crystal & symmetry & theory & result \\
\hline
tetragonal MgNi9Ta2 & P4/mmm & r2SCAN meta-GGA & adhesion energy per unit area on MgO(001) from r2SCAN DFT 0.56 J/m2 \\
Im-3m Li(110) on P-62m TaN(10-11) & - & r2SCAN+rVV10 & work of separation (WoS) 2.25 J/m2; shortest film–substrate distance 1.98 angstrom; CPD -0.795 eV \\
Fddd Sc2Te3(001) on P3221 SiO2(10-11), fit 2 & - & r2SCAN+rVV10 & shortest film–substrate distance 1.92 angstrom \\
Ti5Si3(0001) [P63/mcm]/PtSe2(0001) [P-3m1] & - & r2SCAN+rVV10 & work of separation (WoS) 2.40 J/m2; shortest film–substrate distance 2.43 angstrom; CPD -2.03 eV \\